First-principles data

one Cu atom on free-standing monolayer 1H-MoS2 with one Mo vacancy by RPBE on r2SCAN+rVV10 geometries (remark: the same calculation in r2SCAN+rVV10 missed its lab check) → E_sheet + E_free atom − E_sheet+atom at the most stable site 3.99 eV, most favorable site energy, adatom on the perfect sheet as reference -3.21 eV
dissociation of adsorbed C2H4 into adsorbed CH2CH and H on Mo(110) by optB88-vdW//rev-vdW-DF2 (remark: not checked against measurements) → reaction energy E_rxn, non-interacting separate adsorbates -0.44 eV
F dopant at the O site of amorphous In-Ga-O with cation ratio In:Ga = 1:1, at an O site originally bonded to Ga at 1.82 Å, In at 2.03 Å, Ga at 2.11 Å, Fermi level at the conduction band minimum, against ½F2 and ½O2 by HSE06 (relaxed in HSE06) (remark: a learned potential made the glass; not checked against measurements; one site in one model) → energy required to form the defect in charge state +1 -0.84 eV
amorphous Si3N4 with 4.3 NH2 and 4.3 NH per nm², MoO2Cl2 adsorbed on a full inhibitor layer of dichlorodimethylsilane (bound by SiMe2Cl2 + H* → SiC2H6Cl* + HCl; 2.6 per nm²), less one molecule per cell,, 1.16 nm² cell by transition-state theory on rev-vdW-DF2//r2SCAN+rVV10 (remark: not checked against measurements; one patch of a glass that a learned potential made; the slab has a lower form; with estimated vibrations) → Arrhenius activation energy of molecular desorption at 400 °C 0.91 eV, log10 of the molecular desorption rate constant in s⁻¹ at 250 °C 8.5, log10 of the molecular desorption rate constant in s⁻¹ at 400 °C 10.4, log10 of the molecular desorption rate constant in s⁻¹ at 550 °C 11.7
bare monoclinic HfO2(001), C atom (in C2H6Al; bonded to 3 H and Al, and to Hf of the surface) of reacted AlMe3 (split into C2H6Al (on Hf and O) and CH3 (on Hf)), coverage 0.95 per nm² by r2SCAN ΔSCF on r2SCAN+rVV10 geometries (remark: its lab check passed, but had no case like this; the surface is metastable, as it has a lower form; other products may be lower) → E_B(C 1s) (adsorbate-free surface E_vac = 0, calibrated to one experimental line) 289.07 eV
reaction BrF4(g) + e⁻ → BrF3⁻(g) + F(g) by PBE0-D3(BJ)//ωB97X-D3(BJ) (remark: not checked against measurements) → thermochemical threshold E_th(0 K) -2.12 eV
gas-phase ion-pair dissociation e⁻ + SF3Cl → SF3⁺ + Cl⁻ + e⁻ by CCSD(T)//ωB97X-D3(BJ) (remark: not checked against measurements) → thermochemical threshold E_th(0 K) 7.07 eV
V_O–H complex with a single H in low-density a-InGaZnO4 (density 5.53 g/cm³), mean over sites, Fermi level at the conduction band minimum, against ½O2 and ½H2 by DD-PBE0 (remark: a learned potential made the glass; not checked against measurements; some of its traps are shallow in r2SCAN, and may ionise in a larger cell) → energy required to form the defect in charge state -1 3.62 eV
5-layer stack of BN in Ab Bc Ca Ac Ca stacking, sites lettered from the bottom, anions in capitals by HSE06-D3(BJ) on r2SCAN+rVV10 geometries (remark: not checked against measurements) → potential step ΔV (upper minus lower vacuum) 231.2 mV, 2D electric polarization along the upward surface normal 2.047 pC/m
anatase titanium(IV) oxide (I41/amd), iron-for-titanium substitution, charge +2, spin 2, about Cs symmetry by HSE06 (remark: a lower, rearranged state exists) → combined contribution of all iron atoms to the net spin magnetisation 2.71 electrons, combined contribution of all oxygen atoms to the net spin magnetisation 1.30 electrons, combined contribution of all titanium atoms to the net spin magnetisation -0.01 electrons
Ru/TiN/Ru junction in which hcp Ru(0001) electrodes sandwich 7 atomic planes of rock-salt TiN(111) with Ti termination, listed from the bottom up, matched at 9:7:9 surface cells, strained by up to 1.6%, each crystal's close-packed rows turned from the last one's by 19° then 19° by r2SCAN + Landauer transport (remark: this method missed its lab check on sharp joins of pure metals; an idealized interface) → AR 2.08 fΩ m², R̄ 78.0 %, G/A (Landauer) 0.3751 ×10¹⁵ S/m²
inverse spinel dizinc stannate (P4122), chlorine interstitial by DD-RSH-CAM (remark: a lower state may be missing; the carriers may be the host's own; a charge may not be stable; the host's gap may be too wide; this method missed its lab check) → charge-state transition level (3+/+) referenced to the VBM 0.92 eV, charge-state transition level (3+/+) under the CBM 3.86 eV
polar Pca2₁ phase of Hf0.5Zr0.5O2 with 6.25 cat.% Gd and 6.25 cat.% Ta, stress-free, one quasi-random Hf14Zr14Gd2Ta2O64 cell by HSE06 (remark: not checked against measurements) → Hill bulk modulus, B_H 206 GPa, VRH shear modulus 108 GPa
non-crystalline In–Ga–Zn oxide with [In]:[Ga]:[Zn] = 1:3:6, O atom (bonded to 1 In, 1 Ga and 2 Zn; 2.63 Å from the defect) at an O vacancy (charge 0; the missing O was bonded to 1 Ga and 3 Zn; nearest metals Zn at 1.5 Å, Ga at 1.5 Å, Zn at 2.0 Å, Zn at 2.3 Å and Zn at 3.4 Å) by HSE06 on r2SCAN geometries (remark: such values missed their lab check; a learned potential made the glass) → ¹⁷O C_Q -3.04 MHz
amorphous In-Zn oxide (In:Zn = 5:1), Zn atom (bonded to 4 O at 1.93 to 2.07 Å), defect-free, quenched sample 2 by r²SCAN (remark: such values missed their lab check; a learned potential made the glass; the sign means little, as η is near 1) → ⁶⁷Zn C_Q 19.1 MHz, electric field gradient asymmetry parameter 0.92
Pd(110) substrate with a pseudomorphic Ag coating by r2SCAN+rVV10 (remark: this method missed its lab check on wetting; the program warned about an electronic state; the slab's magnetism may be an artefact) → layer 1 addition energy per atom, relative to the equilibrium bulk metal (negative: wets) -0.50 eV, incremental formation energy per atom of layer 2 vs. unstrained bulk metal -0.05 eV, incremental formation energy per atom of layer 3 vs. unstrained bulk metal -0.01 eV, difference in surface energy between the 1 ML-covered and clean substrate, film atoms referenced to the bulk metal -0.75 J m-2, per-atom atomization energy of the first adsorbed monolayer, to free atoms and the bare substrate 3.68 eV
AlCl on Pt(111), 1.29 nm² cell by rev-vdW-DF2 (remark: not checked against measurements; may be far too high, as forms that rebuild the surface were set aside) → mean adsorption energy (per adsorbate, negative for favorable adsorption) at a surface density of 9.3 nm⁻² -3.58 eV
formation of [IrH(CH3O)(acac)(CO)] by gas-phase oxidative addition of CH3OH to [Ir(acac)(CO)], acac: acetylacetonate by r2SCAN-D4//ωB97X-D3(BJ) (remark: the same calculation in ωB97M-V missed its lab check on activation energies) → H(TS) − H(separated reactants) at 298 K on the singlet (S = 0) surface -76.4 kJ/mol
surface reaction BOC(CF3)(CHC(CF3)(O))(ads) → hfac(ads) + B(ads) on Ir(111), hfac: hexafluoroacetylacetonate by optB88-vdW//rev-vdW-DF2 (remark: the same calculation in rev-vdW-DF2 missed its lab check; the barrier may be too low, as DFT didn't follow the whole path; a much lower path may exist) → E_a from the adsorbed reactant 1.63 eV
SiGe (F-43m) with Bi on 3.12% of the Ge sites (7.3×10²⁰ cm⁻³), ordered alloy, periodic array of neutral dopants, at the undoped r2SCAN lattice, no spin-orbit coupling by LAK on r2SCAN geometries (remark: not checked against measurements) → undoped-host L-valley offset E_L − E_c 0.451 eV, dopant-induced change in the L-valley offset from the conduction band edge 0.040 eV
LaRh3B2 (P6/mmm), r2SCAN structure by PBEsol + Boltzmann transport with a constant mean free path (remark: the same calculation in r2SCAN missed its lab check; so anisotropic that a polycrystal's value can lie far from the mean) → n_H(295 K) from the magnitude of the mean Hall coefficient 1.74 ×10²² cm⁻³, ratio of Hall mobility to mean free path (in nm) at 295 K 3.35 cm²/Vs
Y,Ce-codoped t-ZrO2 (P42/nmc) with 12.5% Y and 6.25% Ce on the cation sublattice and 3.12% of O sites vacant for charge compensation, stress-free, one quasi-random Zr26Y4Ce2O62 cell by r2SCAN+rVV10 (remark: not checked against measurements; the tetragonal cell is distorted, and is tetragonal only on average) → mean electronic dielectric constant 5.05
pair of neutral Sc and Mn atoms in vacuum, lowest electronic state found, relative to the separate atoms by scalar-relativistic Hartree-Fock (remark: not checked against measurements) → E_int at R = 1.8 Å 5.439 eV, E_int at R = 2 Å 3.437 eV
YMgTl (P-62m), r2SCAN structure by r2SCAN+SOC + Boltzmann transport with a constant mean free path (remark: the same calculation in r2SCAN missed its lab check; the mean Hall coefficient's sign depends on the scattering that is assumed; so anisotropic that a polycrystal's value can lie far from the mean) → n_H(295 K) from the magnitude of the mean Hall coefficient 0.107 ×10²² cm⁻³, ratio of Hall mobility to mean free path (in nm) at 295 K 4.20 cm²/Vs